First-principles data

| Formula | Symmetry | System | Method | Remark | Result |
|---|---|---|---|---|---|
| ordered Mg0.5Zn0.5O | R-3m | - | PBE+D3(BJ) | - | volume per atom 9.7 Å^3/atom |
| B4 Li1 Na7 O10 | P1 | - | SevenNet-l3i5 (machine-learned potential) | - | volume per atom 11.6 Å^3/atom |
| Mg2HgIn2Bi | Pm | - | MACE-MPA-0 (machine-learned potential) | without LO-TO splitting | highest phonon wavenumber at q = 0 (without LO–TO splitting) 176 cm⁻¹ |
| ordered Mg0.75Zn0.25O | P3m1 | biaxial ε∥ = -1.5%, (11-20) plane | DFT-PBE | - | hole effective mass mh* harmonically averaged over directions 1.020 m₀ |